Calculated properties

Within r2SCAN, SmOs2Si2 (space group I4/mmm) is found to have a mean atomic volume of 17 A^3/atom.
Within HSE06, SrGa2As2 (space group P2/m) is found to have a theoretical electronic band gap of 0.8 eV.
Within r2SCAN, CoMn5N4 (space group P4/mmm) is found to have a largest local moment of 3.39 Bohr magnetons, a saturation magnetic polarisation Js of 0.22 T, an abs(P(EF)) of 5 % and an energy change from FM to the most stable non-FM ordering of -152 meV per magnetic atom.
RbK2Au3Bi2 (space group R-3m) was studied in r²SCAN+rVV10, where its compression modulus equals 24 GPa.